| Formula | Space group | Case | Theory | Result |
|---|---|---|---|---|
| tetragonal Fe15Pd44Be | P4/m | - | r²SCAN | G-modulus 70 GPa; modulus of elasticity 186 GPa |
| SiB5CP5 | P3m1 | - | r2SCAN+rVV10 | net spin moment 0.00 Bohr magnetons per atom |
| tetragonal BaSrPd4Si4 | P4/mmm | - | r²SCAN | G-modulus 36 GPa; modulus of elasticity 91 GPa |
| tetragonal Cs3Ag2H4Br4F5 | P-42m | - | r2SCAN+rVV10 | mean atomic volume 22.7 Å³/atom |
| monoclinic VB2O4 | C2/c | - | r2SCAN+U | bulk modulus K 203 GPa |
| orthorhombic Co18Ge17B | Imm2 | - | a learned potential, on a structure that the potential relaxed and DFT didn't | MLIP-relaxed volume (no DFT relaxation) 13.43 Å³/atom; MLFF formation energy E_form of the MLFF-optimised structure without DFT re-optimisation -0.167 eV per atom; ΔE_MLIP vs. competing phases (MLIP-relaxed, not DFT-relaxed) 65 meV per atom |
| tetragonal Co14Al | P42/mnm | (111) facet | r²SCAN | surface formation energy 2.40 J/m^2 |
| rhombohedral ordered Ga0.5Al1.5O3 | R3 | - | r²SCAN | net spin moment 0.00 Bohr magnetons per atom |
| orthorhombic Tl2W3O12 | Pbcn | - | r2SCAN+U | net spin moment 0.00 Bohr magnetons per atom |
| monoclinic Tl2GeO3 | P21/c | - | r²SCAN | bulk modulus K 19 GPa |
| cubic PaPt | Pm-3m | - | r²SCAN | largest site-resolved magnetic moment 0.56 μ_B; magnetization 0.20 T; magnitude of the spin polarization at the Fermi level 8 %; ferromagnetic stabilization energy relative to the lowest competing magnetic order 7 meV per magnetic atom |
| tetragonal Mg2SnP2Te | I-4m2 | - | r2SCAN+rVV10 | ρ 3.63 g/cm³; formation energy ΔE_cp relative to the most competing phases 42 meV per atom; cohesive energy (E_coh) 3.35 eV per atom |
| tetragonal W3Al | P4/nmm | (001) facet | the study of adsorption in HSE06+D4 (starting from r2SCAN's structures) | adsorption energy of hydrogen from HSE06 with the D4 dispersion correction -0.07 eV |
| monoclinic Li2H4TeO6 | C2/c | - | r2SCAN+D4 | G-modulus 36 GPa; modulus of elasticity 88 GPa |
| rhombohedral Ca3GeO | R-3m | (11-20) facet | r²SCAN | surface formation energy 0.89 J/m^2 |
| hexagonal CsRb3V4F12 | P63/mmc | - | r2SCAN+U | Wulff-averaged surface energy 0.40 J/m^2; percentage area of the main crystallographic form in the equilibrium habit 53 %; degree of flatness of the equilibrium particle shape 1; crystal elongation from the Wulff construction 2.6; sphericity of the Wulff shape 0.83; energy of formation for a particle 5 nanometres in size -2.961 eV per atom |
| orthorhombic Ba8Sn3Sb4O24 | Cmmm | (241) facet | r²SCAN | surface formation energy 1.30 J/m^2 |
| BaHf6N9 | P-1 | interstitial He | r²SCAN | binding energy E_b of one inserted He atom -0.27 eV; volume change on inserting one He atom 3.2 Å3; change in total magnetic moment of the cell on adding one He atom 0.00 μ_B |
| hexagonal Zr4Nb2C5As | P63/mmc | - | r²SCAN | ΔE_f -0.92 eV per atom |
| CoAl6 | Cmcm | (101) surface, no spin | r²SCAN | surface formation energy 0.98 J/m^2 |
| trigonal NaGdMg2Mo6O16 | P3m1 | - | r2SCAN+U | ΔE_f -2.27 eV per atom |
| cubic Cd3BeO4 | P-43n | - | r²SCAN | mean atomic volume 12.2 Å³/atom |
| SrSn2Se5 | Cmcm | (001) surface | r2SCAN+rVV10 | VBM depth below vacuum 6.12 eV |
| cubic ScRu2Sn | Fm-3m | - | r²SCAN | G-modulus 90 GPa; modulus of elasticity 233 GPa |
| rhombohedral NaCa3RuO6 | R-3c | - | r²SCAN | ΔE_f -2.46 eV per atom |
| tetragonal thallium gallium telluride | I4/mcm | - | r2SCAN+rVV10 | G-modulus 17 GPa; modulus of elasticity 43 GPa |
| monoclinic Ni9O14 | C2 | - | r2SCAN+U | largest site-resolved magnetic moment 1.66 μ_B; magnetization 0.00 T; ferromagnetic stabilization energy relative to the lowest competing magnetic order -21 meV per magnetic atom |
| tetragonal ordered InSb0.25P0.75 | I-42m | - | r2SCAN+rVV10 | mean atomic volume 27.6 Å³/atom |
| tetragonal WNi9Zn2 | I4/mmm | - | r²SCAN | ΔE_f -0.06 eV per atom |
| KBiNiO3 | P21/m | (001) surface, no spin | r²SCAN | surface formation energy 0.05 J/m^2 |
| trigonal Ti12Ta3NiAu5C12 | P31m | - | a learned potential, on a structure that the potential relaxed and DFT didn't | MLIP-relaxed volume (no DFT relaxation) 12.07 Å³/atom; MLFF formation energy E_form of the MLFF-optimised structure without DFT re-optimisation -0.733 eV per atom; ΔE_MLIP vs. competing phases (MLIP-relaxed, not DFT-relaxed) 64 meV per atom |
| Ge4TeSe3 | R3m | (20-25) surface | r²SCAN | surface formation energy 0.24 J/m^2 |